Simulation summary

gaseous AlMe2(NiPr2), name: (diisopropylamido)dimethylaluminium
functional: binary-encounter-Bethe (BEB) theory on G0W0 levels//ωB97X-D3(BJ)
remark: not checked against measurements
electron impact energy at maximum σ_ion: 70 eV

cubic GaSb (space group F-43m, cubic), substitutional Be on the Ga site at the Sb-core 30° Shockley partial, Burgers vector 1/6⟨112⟩, line along ⟨110⟩, glide plane (111), core structure: glide set, with its core atoms paired along the line, one defect per 17.3 Å of line
functional: r2SCAN meta-GGA
nearest-neighbour distance of Be in the bulk, charge state -1: 2.48 angstrom
Löwdin atomic charge on Be in the bulk (q = -1): 1.29 e

GaN(10-10) whose top Ga and N atoms carry one OH and one H respectively, after Br has displaced 1.0 OH per nm², reaction OH(surface) + HBr(g) → Br(surface) + H2O(g), 0.99 nm² cell
functional: HSE06//r2SCAN+rVV10
remark: not checked against measurements
mean energy change of the reaction on going from zero to this coverage: -0.64 eV

gas-phase reaction TaH(CH3)2Cl2 + H2 → TaH2(CH3)Cl2 + CH4
functional: r2SCAN-D4//ωB97X-D3(BJ)
remark: the same calculation in ωB97M-V missed its lab check on activation energies
enthalpy barrier at 298 K with respect to the free reactants on the singlet potential energy surface: 84.3 kJ mol⁻¹

a-Si3N4 (NH2 areal density = 4.3 nm⁻², NH areal density = 4.3 nm⁻²), etch step (*N)3SiF + HF(g) + H2O(g) → (*N)2SiF2 + *NH + H2O(g) (HF breaking the Si-N back bond, with H2O as the proton's relay), at the Si that starts bonded to F at 1.61, N at 1.74, N at 1.74 and N at 1.75 Å, whose 1.74 Å bond breaks, 1.16 nm² cell
functional: HSE06-D3(BJ)//r2SCAN+rVV10 with a CCSD(T) cluster correction
remark: not checked against measurements; one patch of a glass that a learned potential made; one site of one small amorphous model; the surface is metastable, as it has a lower form
energy change on co-adsorbing the two unreacted molecules (negative means bound): -1.41 eV

CH3CH(CH3)NC(CH2)NCH(CH3)CH3 loss from surface-bound Co(CH3CH(CH3)NC(CH2)NCH(CH3)CH3), with both fragments remaining adsorbed, on Co/Si-terminated CoSi2(110)
functional: harmonic transition-state theory on rev-vdW-DF2
remark: this method missed its lab check on barriers; the saddle has no imaginary mode on a rigid slab; the barrier may be too low, as DFT didn't follow the whole path
log10 k_fwd (s⁻¹) at 200 °C: 4.3
log10 k_fwd (s⁻¹) at 300 °C: 5.9
log10 k_fwd (s⁻¹) at 400 °C: 7.0
log10 kb (s⁻¹ per site, unit coverages) at 300 °C: 1.4

a-Si:H supercell of composition H12Si108 (hydrogen atomic fraction 10%), reaction Si-Si + HBr → Si-Br + H-Si of one molecule with one Si-Si bond, at one 2.43 Å bond picked for a low product, with the attacked Si bonded to 4 Si, and the leaving Si to 4 Si at angles of 62°, 91° and 119° to the bond
functional: PBE0-D3(BJ) on r2SCAN+rVV10 geometries
remark: the same calculation in r2SCAN+rVV10 missed its lab check on reaction energies; a learned potential made the glass; some cells of the glass have a lower form; the molecule falls apart with no barrier
ΔE_rxn (vs. free molecule + empty glass, negative = favourable): -1.94 eV

reaction Ni(acac)2* → Ni(acac)* + acac* on Ni/Si-terminated NiSi(010) (axes b < a < c), acac: acetylacetonate
functional: rev-vdW-DF2
remark: this method puts whole depositions too far uphill
energy of reaction with all species adsorbed separately: -1.42 eV

orthorhombic HfO2 (space group Pca21, orthorhombic), Sr-Y pair (Sr_Hf–Y_Hf), charge 0, spin 1/2, about C1 symmetry, nucleus: O with 3 Hf at 2.06 to 2.22 Å and 1 O at 2.33 Å, 2.33 Å from the atom with the most spin
functional: r2SCAN on HSE06 geometries
remark: a lower, rearranged state exists; the electron may be partly the host's own; in a test radical the isotropic part was over 25% off the all-electron value
¹⁷O hyperfine coupling (Axx + Ayy + Azz)/3: -50.7 MHz
¹⁷O anisotropic hfi parameter (A∥ − a)/2: -40.8 MHz

amorphous oxide of Ga and Zn in the atomic ratio 1:2, Zn atom (bonded to 4 O; to 5 O without the defect; 3.34 Å from the defect) at interstitial H (charge -1; as H on metal; nearest metals Zn at 1.7 Å, Zn at 1.8 Å, Zn at 2.7 Å, Zn at 3.0 Å and Zn at 3.3 Å)
functional: r2SCAN meta-GGA
remark: not checked against measurements; a learned potential made the glass; usually not the lowest form at this charge; includes a lasting rearrangement of the glass; without the cell's charged background, about 0.2 eV higher per unit of positive charge; with the core hole its sign may differ
initial-state Zn 1s core-level binding energy shift relative to the Zn average in the defect-free film: 0.10 eV
Zn 1s binding energy shift in the initial-state approximation, relative to the same atom without the defect: 0.01 eV

trigonal W2C (space group P-31m, trigonal), Ge diffusion via vacancies, on W's site, paired with a vacancy of W
functional: r2SCAN meta-GGA
remark: not checked against measurements; activation energies built on it missed their lab check
diffusion barrier along [001]: 3.31 eV
upper bound on the barrier to 3D long-range migration, Em: 3.77 eV
highest transition-state energy among the impurity hops, referenced to the ground-state impurity–vacancy complex: 2.86 eV

AlSb (space group F-43m), C on Sb's site at the Sb core of the 30° Shockley partial, Burgers vector 1/6⟨112⟩, line along ⟨110⟩, glide plane (111), core structure: glide set, with its core atoms paired along the line, one defect per 17.5 Å of line
functional: dielectric-dependent r2SCAN hybrid on r2SCAN geometries
remark: the same calculation in r2SCAN missed its lab check in Si; includes the potential of a charged line, which depends on the cell
Eb to the dislocation (q = -1, Eb > 0 attractive): 0.76 eV

tetragonal SrTiO3 (space group I4/mcm), Zn on Ti's site, charge -1, spin 1/2, about C1 symmetry, nucleus: O with 1 Ti at 1.82 Å, 1 Zn at 2.05 Å and 4 Sr at 2.68 to 2.84 Å, 2.93 Å from the atom with the most spin, mean of 2 alike
functional: PBEsol on HSE06 geometries
remark: this charge is never the stable one; some of the distortion may be the host's own
¹⁷O hyperfine coupling (Axx + Ayy + Azz)/3: -3.89 MHz
¹⁷O anisotropic hfi parameter (A∥ − a)/2: -2.95 MHz
¹⁷O quadrupolar coupling constant CQ: -1.08 MHz
Voronoi spin population of the atom: 0.018 electrons

gaseous TaF5(NH3), name: amminepentafluorotantalum
functional: G0W0@ωB97X-D3(BJ)//ωB97X-D3(BJ)
remark: not checked against measurements
binding energy of occupied level 1, counted from the highest, with levels of like energy grouped: 13.9 eV
binding energy of occupied level 2, counted from the highest, with levels of like energy grouped: 14.1 eV
binding energy of occupied level 3, counted from the highest, with levels of like energy grouped: 14.8 eV
binding energy of occupied level 4, counted from the highest, with levels of like energy grouped: 15.3 eV
binding energy of occupied level 5, counted from the highest, with levels of like energy grouped: 15.6 eV
binding energy of occupied level 6, counted from the highest, with levels of like energy grouped: 16.4 eV

In_As point defect near the HfO2/In-terminated InAs(001) heterointerface, 5.0 Å into the InAs from interface 2, the lower cation-terminated (001) face of InAs against HfO2, at a site bonded to 4 In
functional: r2SCAN meta-GGA
remark: one site in one model; includes a wider rearrangement of the stack; its depth differs with its charge; the same calculation in HSE06 missed its lab check
effective correlation energy U_eff at charge state +3: -0.30 eV

free-standing (101) slab of tetragonal (P42/nmc) Hf0.5Zr0.5O2 with 6 cation layers, indexed on a 3.6 × 3.6 × 5.2 Å cell, Hf and Zr in alternate planes, bare, doped with 1 Ca for Hf and 1 O vacancy per 45 Å² cell, dopants in the outermost cation layer
functional: one-shot HSE06 on r2SCAN+rVV10 orbitals and geometries
remark: the same calculation in r2SCAN+rVV10 missed its lab check; the doped film is only metastable; the doped film is only metastable with the dopants in the middle; includes a rearrangement of a face with the dopants in the middle
Ca dopant segregation energy referenced to the mid-film position, negative for favorable segregation: -1.431 eV per Ca

protolytic cleavage of a ligand from TaI5 by (CH3)2NNH2 yielding Ta(CH3N(CH3)NH)I4 and HI in the gas phase
functional: PW6B95-D3(BJ)//ωB97X-D3(BJ)
remark: the same calculation in ωB97M-V missed its lab check on activation energies
ΔHTS (298 K, singlet, step 2 of 2, vs. separated reactants): -30.9 kJ mol⁻¹

wurtzite BeO (space group P63mc), W on Be's site
functional: DD-RSH-CAM
shortest W–O bond length, q = +1: 1.87 angstrom
off-center distance of the W dopant, charge state +1: 0.31 angstrom
shortest W–O bond length, q = 0: 1.97 angstrom
off-center distance of the W dopant, charge state 0: 0.39 angstrom
shortest W–O bond length, q = -1: 1.96 angstrom
off-center distance of the W dopant, charge state -1: 0.59 angstrom

cubic ordered Mg0.75Cd0.25Te (space group P-43m, cubic), substitutional Re on the Mg site (Re_Mg), an ordered alloy
functional: G0W0@r2SCAN + r2SCAN+rVV10 relaxation energies
remark: spin-orbit coupling matters here, and is left out; less sure for a partly filled d or f shell; the host's gap may be too narrow; not converged with the cell's size; not checked against measurements
(+/2+) double donor level above the valence band: 0.92 eV

α-Al2O3 (space group R-3c, rhombohedral), Fe interstitial defect (Fe_i), charge +3, 1 unpaired electron, no free-carrier scattering, 1e20 defects/cm³
functional: r2SCAN + T-matrix and Boltzmann transport
remark: this method missed its lab check on dopants that give free carriers; the defect's scattering is probably a little low; leaves out scattering by the defect's spin or reorientation
mean phonon-defect scattering rate τ⁻¹ at 2 THz from the force-constant perturbation VK alone: 2.2 ns⁻¹
mean phonon-defect scattering rate τ⁻¹ at 3 THz from the force-constant perturbation VK alone: 11 ns⁻¹
mean phonon-defect scattering rate τ⁻¹ at 4 THz from the force-constant perturbation VK alone: 36 ns⁻¹
mean phonon-defect scattering rate τ⁻¹ at 6 THz from the force-constant perturbation VK alone: 210 ns⁻¹
mean phonon-defect scattering rate τ⁻¹ at 8 THz from the force-constant perturbation VK alone: 230 ns⁻¹
mean phonon-defect scattering rate τ⁻¹ at 12 THz from the force-constant perturbation VK alone: 240 ns⁻¹

Mo(110) covered by half a monolayer of O in 3-fold hollow sites with (2×1) periodicity, band of the rock of CH3 bonded to N (mixed with the antisymmetric N-C stretch of CH3 bonded to N; the 3rd highest in wavenumber of 4 such; 2 modes per cell) at the reacting site after the step SiMe3(NMe2) → SiMe3* + NMe2*, 1.1 nm² cell
functional: rev-vdW-DF2
remark: such values missed their lab check in r2SCAN+rVV10; the product may have lower forms
intensity-weighted centroid of the harmonic frequencies: 1068 1/cm

a Ga dangling bond (backed by two As and one O) near the interface of Al2O3 on Ga-terminated GaAs(001), 0.8 Å into the GaAs from interface 1, the upper cation-terminated (001) face of GaAs against Al2O3, total charge 0, reaction: among the atoms of Ga-H + H′2, a step that breaks Al-H and H-H and forms Ga-H and H-H
functional: HISS
remark: one path at one site in one model; a more direct path may be much lower; a doubtful saddle; no saddle lies above both ends; not checked against measurements
reverse activation energy: 1.03 eV

gas-phase insertion reaction of SiHCl with GaF3 giving Ga(SiHClF)F2
functional: CCSD(T)//ωB97X-D3(BJ)
ΔHr(T = 298 K): -271.9 kJ mol⁻¹

wurtzite AlN (space group P63mc, hexagonal), Ge-S pair (Ge_Al–S_N), charge -2
functional: r2SCAN meta-GGA
remark: such values missed their lab check, which had only other elements
initial-state Al 2p BE shift vs. pristine bulk (one atom, 2.7 Å from defect center): -0.35 eV
initial-state Al 2p BE shift vs. pristine bulk (one atom, 2.9 Å from defect center): -0.97 eV
initial-state contribution to the Al 2p XPS binding-energy shift from the pristine crystal, averaged over 2 atoms 3.0 Å from the defect centre: -0.26 eV
initial-state Al 2p BE shift vs. pristine bulk (one atom, 3.3 Å from defect center): -1.05 eV
aluminum 2p initial-state core-level shift (CLS) in binding energy with respect to the pristine crystal, for the one atom with the lower value among 2 inequivalent types 3.4 Å from the center of the defect: -1.36 eV
Al 2p BE(defective) − BE(pristine), initial state only, single atom, higher-valued of 2 kinds of site at 3.4 Å from the defect centre: -1.29 eV